Task: estimate the r2SCAN+rVV10 result for GdErH2Br4 (P-6m2).
Answer: formation enthalpy -1.74 eV/atom

Task: estimate the r2SCAN+rVV10 result for SrCd$_2$Sb$_2$ (P-3m1).
Answer: effective hole mass parallel to the ab plane 0.24 m0 and hole effective mass along the c axis 0.49 m0

Task: estimate the DFT-r2SCAN result for La3Co2In4 (P-6).
Answer: La 5d projected DOS at the Fermi level (states/eV per La atom) 0.31, La 4f projected DOS at the Fermi level (states/eV per La atom) 0.040, Co 3d projected DOS at the Fermi level (states/eV per Co atom) 0.35, In 5s projected DOS at the Fermi level (states/eV per In atom) 0.013 and In 5p projected DOS at the Fermi level (states/eV per In atom) 0.19

Q: What does DFT-r2SCAN give for WPd6Ag (P4/mmm)?
A: The elastic tensor component C$_{11}$ is 269 GPa, the elastic tensor component C$_{12}$ is 154 GPa, the elastic tensor component C$_{13}$ is 152 GPa, the elastic tensor component C$_{33}$ is 253 GPa, the elastic tensor component C$_{44}$ is 94.0 GPa and the elastic tensor component C$_{66}$ is 104 GPa.

Q: What does GW (G₀W₀@r2SCAN) give for silver metatitanate (Ag$_2$TiO$_3$) (C2/c)?
A: The calculated lowest direct bandgap is 2.64 eV, the spectral weight of the quasiparticle peak at the VBM is 0.74, the CBM quasiparticle weight Z is 0.78, the calculated E$_g$ (with SOC) is 2.61 eV and the calculated E$_g$^dir (with SOC) is 2.61 eV.

Q: What does DFT-r2SCAN give for Rb$_3$DyTm$_2$O$_6$ (C2/m)?
A: The formation enthalpy is -3.02 eV/atom.

Q: What does r2SCAN+rVV10 give for CsInCl$_4$ (I4$_1$/a)?
A: The minimum In–Cl interatomic distance is 2.38 Å and the minimum Cs–Cl interatomic distance is 3.47 Å.

Task: estimate the r2SCAN+rVV10 result for Rb$_2$Hg$_2$Te$_2$Se (C2/m).
Answer: effective electron mass in the b direction 0.16 m0, effective electron mass at 5° to the a* axis 0.26 m0 and conduction-band effective mass at 5° from the c axis 2.8 m0

Q: What does r2SCAN shifted to the HSE06 gap give for strontium dioxide (SrO$_2$) (C2/c)?
A: The direct-transition absorption onset at α = 1 × 10⁴ cm⁻¹ is 5.36 eV, the calculated absorption onset relative to the band gap is 0.18 eV, the direct-transition absorption onset at α = 10 × 10⁴ cm⁻¹ is 5.64 eV, the absorption coefficient at 589 nm from direct transitions is 0.00 per μm and the η$_{max}$ of an ideal 0.5 μm thick solar cell (direct transitions only) is 0.0 %.

Task: estimate the DFT-r2SCAN result for Ba$_2$LaAg$_3$O$_6$ (P4/mmm).
Answer: occupation n_4f per La atom 0.2, occupied La 4f band center relative to the Fermi level -2.64 eV, occupation n_2p per O atom 5.1 and occupied O 2p band center relative to the Fermi level -2.93 eV

Task: estimate the DFT-r2SCAN result for NaSr$_2$GaP$_3$ (C2/m).
Answer: formation enthalpy -0.98 eV/atom

Q: What does DFT-r2SCAN give for SrPd2Ge (Pmmn)?
A: The zz component of the Sr electric-field-gradient tensor in its principal axis system is -7.26 ×10²¹ V/m², the EFG asymmetry parameter η at the Sr site is 0.02, the magnitude of C$_Q$(Sr) is 53.6 MHz, the highest Sr NQR frequency is 8.93 MHz, the zz component of the Pd electric-field-gradient tensor in its principal axis system is 11.5 ×10²¹ V/m² and the EFG asymmetry parameter η at the Pd site is 0.08.

Q: What does DFT-r2SCAN give for SrCu2Al2 (P4/nmm)?
A: The zz component of the Sr electric-field-gradient tensor in its principal axis system is 0.98 ×10²¹ V/m², the EFG asymmetry parameter η at the Sr site is 0.00, the magnitude of C$_Q$(Sr) is 7.20 MHz and the highest Sr NQR frequency is 1.20 MHz.

Q: What does DFT-r2SCAN give for RbCdAlF6 (Imma)?
A: The average volume per atom is 14.9 A^3/atom.

Task: estimate the DFT-HSE06 result for GdPa$_2$O$_6$ (Immm).
Answer: calculated spin-resolved band gap (one channel) 5.11 eV

Task: estimate the DFT-r2SCAN result for Zr2Mo4In3C3 (C2/c).
Answer: DOS at the Fermi level 0.50 per eV per atom